Computed values

compound & symmetry & system & method & remark & result \\
\hline
Rh$_4$ZnGe$_2$ & No. 123 & neutral Zn-site vacancy, supercell of 28 atoms & DFT (r2SCAN) & - & DOS within ~0.4 eV of E$_F$ 0.427 states/eV per atom \\
ScCo$_2$In & No. 123 & - & DFT (r2SCAN) & - & DOS within ~0.4 eV of E$_F$ 0.438 states/eV per atom \\
rhombohedral Ni$_3$C & - & substitutional O impurity at the C site, 1-in-8 replacement & DFT (PBEsol) & - & DOS within ~0.4 eV of E$_F$ 0.671 states/eV per atom \\
NiRhCo$_8$Pt & No. 8 & - & hybrid DFT (HSE06) & doubtful: the run may have ended in a false, metastable or unconverged electronic or spin state & DOS within ~0.4 eV of E$_F$ 0.335 states/eV per atom; spin polarisation near the Fermi level -35.76 %; maximum local spin moment 2.252 Bohr magnetons \\
Mg$_{12}$PtIn$_3$ & No. 123 & neutral Pt self-interstitial, supercell of 32 atoms & DFT (PBEsol) & - & DOS within ~0.4 eV of E$_F$ 0.401 states/eV per atom \\
Pt$_4$AuCu & No. 123 & - & DFT (PBEsol) & - & DOS within ~0.4 eV of E$_F$ 1.102 states/eV per atom \\
Sc$_4$IrCu$_2$In & No. 166 & - & SOGGA & - & DOS within ~0.4 eV of E$_F$ 0.657 states/eV per atom \\
LaPt & No. 63 & - & DFT (r2SCAN) & - & DOS within ~0.4 eV of E$_F$ 0.684 states/eV per atom \\
La$_2$ZrPd$_9$ & No. 123 & neutral Pd-site vacancy (site 4 of 4), supercell of 24 atoms & DFT (r2SCAN) & - & DOS within ~0.4 eV of E$_F$ 0.215 states/eV per atom \\
Ba$_2$Au$_3$Si & No. 25 & - & DFT (PBEsol) & - & DOS within ~0.4 eV of E$_F$ 0.558 states/eV per atom \\
γ-TiAl & No. 123 & substitutional Ba impurity at the Ti site, 1-in-16 replacement & PBEsol+SOC & - & DOS within ~0.4 eV of E$_F$ 0.912 states/eV per atom \\
cabriite (Pd$_2$CuSn) & - & - & DFT-LDA & - & DOS within ~0.4 eV of E$_F$ 0.465 states/eV per atom \\